## Mg-doped wurtzite ZnO with Mg on 25% of cation sites, filling adjacent (0001) planes one after another, fully relaxed Zn₃₆Mg₁₂O₄₈ supercell
DFT-LDA results
remark: not checked against measurements
static dielectric tensor component ε11 = ε22 at constant strain (3 ∥ c): 8.19
static dielectric constant parallel to c at constant strain, ε∥^S: 8.65

## B-doped wurtzite Al₀.₇₅Sc₀.₂₅N with B on 2.08% of cation sites, zero stress, one Al₃₅Sc₁₂BN₄₈ special quasirandom structure (SQS)
GGA-PBEsol results
static dielectric tensor component ε11 = ε22 at constant strain (3 ∥ c): 9.77
static dielectric constant parallel to c at constant strain, ε∥^S: 13.05

## wurtzite Al0.75Sc0.25N with Zn on 2.08% of the cation sites and Hf on 2.08% of the cation sites, stress-free, one quasi-random Al34Sc12HfZnN48 cell
r²SCAN results
static dielectric tensor component ε11 = ε22 at constant strain (3 ∥ c): 9.28
static dielectric constant parallel to c at constant strain, ε∥^S: 12.26

## wurtzite AlN with C and O substituting for 4.17% and 4.17% of the anions, respectively, fully relaxed Al₄₈C₂N₄₄O₂ supercell
DFT-LDA results
static dielectric tensor component ε11 = ε22 at constant strain (3 ∥ c): 8.27
static dielectric constant parallel to c at constant strain, ε∥^S: 10.01